Calculated properties

At the scalar-relativistic Hartree-Fock level, an isolated pair of neutral Br and Nb atoms (lowest electronic state found, relative to the separate atoms) (remark: not checked against measurements) shows a two-body interaction energy at 2.2 Å separation of -1.933 eV. At the scalar-relativistic CCSD(T) level, an isolated neutral Zr–Ag atom pair (lowest-energy state found, with respect to the isolated atoms) (remark: not checked against measurements) shows a two-body interaction energy at 1.5 Å separation of 22.60 eV, a two-body interaction energy at 1.6 Å separation of 14.57 eV, a two-body interaction energy at 1.8 Å separation of 5.899 eV, a two-body interaction energy at 2 Å separation of 1.859 eV, a two-body interaction energy at 2.2 Å separation of -0.088 eV and a two-body interaction energy at 2.4 Å separation of -0.985 eV. According to scalar-relativistic ωB97M-V, an isolated neutral Sc–Ag atom pair (lowest-energy state found, with respect to the isolated atoms) (remark: not checked against measurements) has a two-body interaction energy at 1.2 Å separation of 53.14 eV, a two-body interaction energy at 1.3 Å separation of 34.96 eV, a two-body interaction energy at 1.4 Å separation of 22.99 eV, a two-body interaction energy at 1.5 Å separation of 15.10 eV, a two-body interaction energy at 1.6 Å separation of 9.880 eV and a two-body interaction energy at 1.8 Å separation of 4.075 eV. At the scalar-relativistic LDA level, an isolated neutral Cl–Tl atom pair (lowest-energy state found, with respect to the isolated atoms) (remark: not checked against measurements; lacks spin-orbit coupling, which matters here) shows a two-body interaction energy at 1 Å separation of 153.6 eV, a two-body interaction energy at 1.1 Å separation of 99.52 eV, a two-body interaction energy at 1.2 Å separation of 64.99 eV, a two-body interaction energy at 1.3 Å separation of 42.12 eV, a two-body interaction energy at 1.4 Å separation of 26.65 eV and a two-body interaction energy at 1.5 Å separation of 16.09 eV. According to scalar-relativistic MP2, an isolated neutral Xe–Re atom pair (lowest-energy state found, with respect to the isolated atoms) (remark: not checked against measurements; lacks spin-orbit coupling, which matters here) has a two-body interaction energy at 1.2 Å separation of 144.2 eV, a two-body interaction energy at 1.3 Å separation of 97.04 eV, a two-body interaction energy at 1.4 Å separation of 65.34 eV, a two-body interaction energy at 1.5 Å separation of 44.20 eV, a two-body interaction energy at 1.6 Å separation of 29.96 eV and a two-body interaction energy at 1.8 Å separation of 14.15 eV.